First-principles data

r²SCAN predicts that intermetallic Ba6Sr5CaMg4 (space group C2/m) has an electronic density of states near the Fermi level (within about 0.4 eV) of 1.175 states/eV per atom. r2SCAN-L gives Cd2MnPN4 (space group Fmm2) (remark: doubtful: it includes the strain energy of another functional's geometry) a formation enthalpy of -0.16 eV per atom.